Cr-Re compound Cr₃Re₄ (No. 139), strained +2.25% in shear between [100] and [001] | PBEsol | calculated band gap: 0.00 eV
Mn3Co2PtIr2 (Fmm2) | PBEsol (remark: not the ground state) | volume per atom: 12.3 Å³/atom
lutetium bismuth oxide (LuBiO₄) (No. 141) | HSE06 (remark: doubtful: two programs disagree under PBEsol) | calculated minimum direct band gap: 2.458 eV
Ta-Mo-Co compound TaMoCo₄ (No. 164) | HSE06 (remark: doubtful) | volume per atom: 13.0 Å³/atom